Computed values

compound & space group & theory & avg. Bader charge (Li) [e] & avg. Bader charge (Pu) [e] & avg. Bader charge (Zr) [e] & avg. Bader charge (Se) [e] \\
\hline
Zr2PuLi2Se6 & #12 & r²SCAN & 0.91 & 1.62 & 1.98 & -1.23 \\